Computed values

| formula | space group | case | functional | remark | result |
|---|---|---|---|---|---|
| indium zinc oxide (amorphous, 1 In per 2 Zn) | - | Zn atom (bonded to 4 O; 3.31 Å from the defect) at an O vacancy holding one H (charge +1; as H on metal; the missing O was bonded to 1 In and 3 Zn; nearest metals Zn at 1.9 Å, Zn at 1.9 Å, In at 2.4 Å, Zn at 2.8 Å and In at 3.0 Å) | HSE06 on r2SCAN geometries | such values missed their lab check; a learned potential made the glass; includes a lasting rearrangement of the glass | quadrupole coupling C_Q of ⁶⁷Zn 23.8 MHz |
| ordered Hf0.5Zr0.5O2 | Pc | H_{i}-W_{Hf} associate, polar orthorhombic phase, Hf and Zr in alternate (001) planes, charge -2, spin 1/2, about C1 symmetry, nucleus: Zr with 7 O at 2.05 to 2.22 Å, 3.44 Å from the atom with the most spin | r2SCAN on HSE06 geometries | hardly checked against measurements for such a metal; the isotropic part lacks core polarization; in a test radical the isotropic part was over 25% off the all-electron value | axial ⁹¹Zr hyperfine coupling b (A∥ = a + 2b) -0.50 MHz |
| product complex of the gas-phase ligand exchange Ni(acac)2 + AlI3 → Ni(acac)I + Al(acac)I2 | - | triplet; acac: acetylacetonate | ωB97X-D3(BJ) | - | Ni-O distance (bond that the reaction breaks) 1.98 Å; Ni-O Mayer bond order (bond that the reaction breaks) 0.71; Al-I distance (bond that the reaction breaks) 4.04 Å; Al-I Mayer bond order (bond that the reaction breaks) 0.06; Ni-I distance (bond that the reaction forms) 2.54 Å; Ni-I Mayer bond order (bond that the reaction forms) 0.83 |
| α-cristobalite SiO2(101) with 4.9 Q³ silanols/nm² | - | V atom (in C6H13O3V; bonded to 3 O, and to 2 O of the surface) of the adsorbed product of the step O-VO(OiPr)2* + H → O-VO(OiPr)(OCMe2)* + H2 (earlier: VO(OiPr)3 binds at O-H and loses OiPr as iPrOH), coverage 0.61 per nm² | r2SCAN ΔSCF on r2SCAN+rVV10 geometries | its lab check passed, but had no case like this; its calibration, in a metal, may not carry over; the product may have lower forms; about the mean of a spin-split line; less sure for a transition metal in a compound | core-level V 2p3/2 binding energy (from the vacuum level of the adsorbate-free surface, calibrated to one measured line) 521.24 eV |
| MgO | - | V_{O}-B_{Mg} associate, charge +2, spin 1/2, about Cs symmetry, nucleus: O with 6 Mg at 2.06 to 2.17 Å, 3.67 Å from the atom with the most spin, mean of 2 alike | PBEsol on HSE06 geometries | - | isotropic ¹⁷O hyperfine coupling a -17.6 MHz; axial ¹⁷O hyperfine coupling b (A∥ = a + 2b) -2.61 MHz; quadrupole coupling eQVzz/h of ¹⁷O -0.65 MHz; net spin on the atom (in its Voronoi cell) 0.019 electrons |
| monoclinic O2Zr | - | V_{O}-Si_{Zr} associate, charge +1, spin 1/2, on the O site with 3 Zr at a mean 2.09 Å, about C1 symmetry, nucleus: Zr with 6 O at 2.04 to 2.35 Å, 3.82 Å from the atom with the most spin | PBEsol on HSE06 geometries | hardly checked against measurements for such a metal; this charge is never the stable one; much of the isotropic part may be the PAW potential's error; the isotropic part is numerically unsure by about 3 MHz; the orbital term is left out, and may be large; the isotropic part lacks core polarization | isotropic ⁹¹Zr hyperfine coupling a -131 MHz |
| MoSi2 | I4/mmm | Mn_{Si} center | RPBE on r2SCAN geometries | not checked against measurements; may not be converged with the cell's size | solution energy (against bulk Mn and bulk Si) 1.51 eV |
| amorphous phase of In-Ga-Zn-O with 3:1:1 cation stoichiometry | - | O atom (bonded to 4 In; 3.74 Å from the defect) at an O vacancy with one H 2.7 Å away (charge -1; as H on metal; the missing O was bonded to 4 In; the metals nearest to the vacant site are In at 1.9 Å, In at 2.3 Å, In at 2.6 Å, In at 2.7 Å and In at 2.8 Å) | LAK on r2SCAN geometries | such values missed their lab check; a learned potential made the glass; it may ionize in a larger cell; metals trap two of the electrons, and in HSE06 such forms are almost never as stable as charge +1 | quadrupole coupling C_Q of ¹⁷O -2.09 MHz |
| amorphous In-Ga oxide (In:Ga = 2:1) | - | O atom (bonded to 1 In and 2 Ga at 1.85 to 2.30 Å), defect-free, quenched sample 5 | HSE06 on r2SCAN geometries | such values missed their lab check; a learned potential made the glass | quadrupole coupling C_Q of ¹⁷O 5.23 MHz |
| indium zinc oxide (amorphous, 1 In per 5 Zn) | - | Zn atom (bonded to 4 O; 3.52 Å from the defect) at an O vacancy (charge 0; the missing O was bonded to 1 In and 3 Zn; nearest metals In at 2.1 Å, Zn at 2.2 Å, Zn at 2.5 Å, Zn at 2.7 Å and Zn at 3.1 Å) | LAK on r2SCAN geometries | such values missed their lab check; a learned potential made the glass; it may ionize in a larger cell | quadrupole coupling C_Q of ⁶⁷Zn 14.0 MHz |
| amorphous phase of In-Ga-Zn-O with 1:1:2 cation stoichiometry | - | In atom (bonded to 5 O at 2.07 to 2.33 Å), defect-free, quenched sample 7 | HSE06 on r2SCAN geometries | such values missed their lab check, which had only other elements; a learned potential made the glass | quadrupole coupling C_Q of ¹¹⁵In 156 MHz |
| NH3-mediated hydrolytic cleavage of the Si–Si bond of the silicon model cluster SiF3-SiH3 in water | - | 3 further explicit waters, etchant at 1 mol/L, associative path | DLPNO-CCSD(T)/CBS//B3LYP-D4 plus ωB97M-V/SMD solvation | this method missed its lab check; the change with temperature is unreliable | log10 of the Eyring rate per bond in s⁻¹ (80 °C, 1 mol/L of etchant) 1.8 |